V3Mn3Pb2 [Pm, monoclinic]; PBE (remark: doubtful); average DOS within approximately ±0.2 eV of the Fermi level 0.786 states/eV per atom; spin polarisation of the electronic states near the Fermi level 16.44 %; maximum site-projected spin moment 2.156 Bohr magnetons
PtNiGeSi [Pm, monoclinic]; PBEsol; average DOS within approximately ±0.2 eV of the Fermi level 0.253 states/eV per atom
Sr5Zr3Si8 [C2, monoclinic]; PBE; volume per atom 24 Å3/atom
Nb3CN2 [P-3m1, trigonal]; LDA (remark: doubtful: it includes the strain energy of another functional's geometry); E_form -1.3 eV atom⁻¹
FeTaO2Se2 [P2/m, monoclinic]; AM05; average DOS within approximately ±0.4 eV of the Fermi level 0.521 states/eV per atom; maximum site-projected spin moment 3.126 Bohr magnetons
Mn3S2Se [I-4m2, tetragonal], -3.6% (001) biaxial strain; PBE (remark: not the ground state); magnetic moment 2.5 μB/atom
ordered Ta0.5Nb0.5Si0.75Ge0.25 [Pm, monoclinic], under biaxial strain of +1.5% in the (001) plane, other dimensions fixed; WC; average DOS within approximately ±0.2 eV of the Fermi level 0.428 states/eV per atom
NbSeTe [P-6m2, hexagonal], ordering with P-6m2 symmetry, 5% of pairs unlike; PBE+D3(BJ); energy difference ΔE with respect to the P-6m2 arrangement having 30% dissimilar-atom pairs 2.517 meV atom⁻¹